Computed values

the reaction O2* → 2 O* on Ru(0001) precovered with 5.9 C2H5 per nm², 1.02 nm² cell | optB88-vdW//rev-vdW-DF2 (remark: not checked against measurements; an adsorbed state may be short-lived) | reaction energy (each species adsorbed separately) -3.81 eV
surface dissociation of OH* to H* + O* on Mo(110) precovered by oxygen (8.0 atoms nm⁻²), 1.12 nm² cell | optB88-vdW//rev-vdW-DF2 (remark: not checked against measurements) | reaction energy (each species adsorbed separately) -0.59 eV